First-principles data

| compound | symmetry | case | method | remark | result |
|---|---|---|---|---|---|
| orthorhombic Al₇P₆As | Imm2, No. 44 | tin incorporated on the aluminum sublattice (Sn_Al) (site 1 of 4), 1 of 14 replaced | MS-B86bl | doubtful: it includes the strain energy of another functional's geometry | substitution energy 2.28 eV |
| monoclinic Ca₂Pd₂Bi (010) surface | C2/c, No. 15 | t_film = 5.6 Å | r²SCAN | - | mean distance to the nearest neighbour 2.737 Å; distance between the film's outermost nuclei 4.557 Å; shortest distance between two atoms 2.632 Å |
| trigonal SrMgCu₂Si₂ | P3̄m1, No. 164 | silver incorporated on the magnesium sublattice (Ag_Mg), 1 of 4 replaced | HSE | - | substitution energy 0.92 eV |
| tetragonal HfCoSi (100) surface | P4/nmm, No. 129 | t_film = 7.4 Å | HSE | doubtful: it includes the strain energy of another functional's geometry | surface energy 2.67 J/m2 |
| cubic Mn₈Al₇As | Fd3̄m, No. 227 | dopants far apart | PET-OMat-S (machine-learned potential) | - | interaction energy of the pair (negative for attraction) 0.042 eV |
| tetragonal IrNiSi (001) surface | P4/nmm, No. 129 | t_film = 11.9 Å | TM | doubtful: the cell isn't fully relaxed | density of states within about 0.2 eV of the Fermi level 0.874 states/eV per atom |
| trigonal Al₂Si₂P₃Br₃ | P31m, No. 157 | 2D slab, layer count 2 | mTASK | - | theoretical band gap 3.39 eV |
| trigonal Cd₅HgSeTe₅ | P3m1, No. 156 | neutral missing cadmium atom (v_Cd) (site 5 of 5), 36-site supercell, all Δμ = 0 relative to the elemental phases | GGA-PBEsol | - | defect formation energy 2.56 eV |
| MgCd2SSe2 | Cmc21 | - | r²SCAN | - | volume 26.7 Å³/atom |
| KTcCl6 | R-3m | - | PET-MAD-S 1.6 (machine-learned potential) | - | volume 25.9 Å³/atom |
| cubic Sc2O3 | Ia-3 | Si substituting for O, 1 in 24 | r2SCAN+D3(BJ)-ATM | - | substitution energy 9.74 eV |
| Sr2Ag4ZnSn3 | C222 | Ba substituting for Sr, 1 in 6 | GGA-PBEsol | - | density of states within about 0.4 eV of the Fermi level 0.446 states/eV per atom |
| Ti4NbAl11 | P4mm | neutral Al vacancy (site 4 of 7), 64-atom cell, from the pure elements | r2SCAN+D3(BJ)-ATM | - | defect formation energy 2.67 eV |
| monoclinic ordered GaSe₀.₅S₀.₅ | P2/m, No. 10 | 2D slab, layer count 2 | LDA | - | hole mass (harmonic mean over directions) 2.724 m_e |
| monoclinic ordered Ga₀.₄Al₀.₆As (010) surface | Cm, No. 8 | t_film = 8.0 Å | PET-OMAD-S (machine-learned potential) | - | surface energy 0.72 J/m2 |
| cubic niobium (111) surface | Fd3̄m, No. 227 | t_film = 6.6 Å | r²SCAN | - | mean distance to the nearest neighbour 2.732 Å; distance between the film's outermost nuclei 4.266 Å; shortest distance between two atoms 2.630 Å |
| cubic ordered Ba₀.₇₅Ca₀.₂₅O | Pm3̄m, No. 221 | - | GGA-PBEsol | - | Poisson's ratio (Hill average) 0.282; longitudinal speed of sound in a polycrystal 5.007 km/s; transverse speed of sound in a polycrystal 2.757 km/s; elastic Debye temperature 341.4 K |
| trigonal ordered Zr₀.₅Ti₀.₅SnSe₄ | P3m1, No. 156 | neutral missing selenium atom (v_Se) (site 8 of 8), 48 atoms/cell | r2SCAN+D3(BJ) | - | mean outward shift of the defect site's first shell of neighbours 0.059 Å; largest shift of a host atom 0.127 Å |
| orthorhombic LuSn₂ (001) surface | Cmcm, No. 63 | t_film = 10.6 Å | BEEF-vdW | - | density of states within about 0.2 eV of the Fermi level 0.619 states/eV per atom |
| WRh2 | I41/amd | (001) surface, 17.2 Å film | r²SCAN | - | surface energy 3.34 J/m2 |
| TaNb₈ | - | slab cut parallel to the (100) plane, about 10 Å thick, with vanadium in place of the outermost niobium | GGA-PBEsol | - | density of states within about 0.2 eV of the Fermi level 1.195 states/eV per atom |
| cubic LaYRhCu (110) surface | F4̄3m, No. 216 | t_film = 4.9 Å | HSE | - | work function 2.55 eV |
| tetragonal ordered Hf₀.₅Ti₀.₅Ag | P4mm, No. 99 | - | HSE | doubtful: it includes the strain energy of another functional's geometry | energy of formation -0.05 eV/atom |
| rhombohedral ZnGaAsS (112̄0) surface | R3m, No. 160 | t_film = 5.9 Å | HSE | - | surface energy 0.59 J/m2 |